First-principles data

r2SCAN+rVV10 with HSE06 band edges gives an In dopant on a Cd site in MgHg₂CdTe₄ (I4̄2m) a charge-state transition level (0/+) referenced to the VBM of 1.11 eV and a charge-state transition level (0/+) under the CBM of 0.01 eV.
HSE06 gives WO₃(001) surface (P4/nmm) (top layer half a plane of O, then W, from the bulk band edges) an electron affinity (EA) of 6.85 eV. Measurements on WO3 (P21/c) find an electron affinity of 6.4 eV.
r2SCAN with HSE06 band edges gives P on Ga's site in Ga4AsP3 (P-43m) a number of unpaired electrons per defect of charge +2 of 0.00, a number of unpaired electrons per defect of charge +1 of 1, a number of unpaired electrons per defect of charge 0 of 0.00 and a number of unpaired electrons per defect of charge -1 of 1.
r2SCAN with HSE06 band edges gives a F dopant on an O site in triclinic Mg₂B₂O₅ (on the 2i (0.27, 0.72, 0.51) site) a charge-state transition level (-/+) referenced to the VBM of 4.83 eV and a charge-state transition level (-/+) under the CBM of 2.35 eV.
r2SCAN with HSE06 band edges predicts that Be₂Si₂As₃P (C2) has a p-type Fermi-level pinning energy relative to the valence band maximum of -0.28 eV and an n-type pinning energy below the conduction band minimum of 0.01 eV.
r2SCAN gives Ca₄InGe₄(301̄) surface (C2/c) (top layer Ca, then Ge) a vacuum work function of 3.55 eV.
r2SCAN predicts that a statistically disordered mixed crystal of (NbₓCr₁₋ₓ)₂AlC (x = 0.25) (P6₃/mmc) has a mean abs. μ_spin in Cr spheres of 1.49 Bohr magnetons and a mean abs. μ_spin in C spheres of 0.07 Bohr magnetons.
r2SCAN with HSE06 band edges predicts that H at an interstitial site in LiSbF₆ (R3̄) has a luminescence band width at 300 K for capture of a hole by the defect with charge 0 of 1.01 eV.
r2SCAN predicts that the (112) surface of CuO (P42/mmc) (ending in CuO over CuO, from the bulk band edges) has a valence band maximum below the vacuum level of 5.14 eV. Experiment gives CuO (C2/c) an ionisation energy of 5.34 eV (photoemission threshold).
r2SCAN with HSE06 band edges predicts that antisite B on the S sublattice in Tl₃BS₃ (P2₁/m) (Wyckoff 4f, x = 0.25, y = 0.59, z = 0.18, most favourable chemical potentials for this defect) has a ΔEf(q = +3) with the Fermi energy at the VBM of 2.18 eV, a ΔEf(q = +2) with the Fermi energy at the VBM of 2.56 eV and a ΔEf(q = +1) with the Fermi energy at the VBM of 2.84 eV.
r2SCAN predicts that a neutral Ga vacancy in Mg₂Rh₅GaB₂ (P4/mbm) (Ga-rich conditions) has an energy of formation of 2.93 eV.
r2SCAN+rVV10 predicts that ordered In₀.₇₅Ga₀.₂₅Sb(110) surface (I4̄2m) (top layer InGaSb₂, then Sb, from the bulk band edges) has an electron affinity (EA) of 4.57 eV.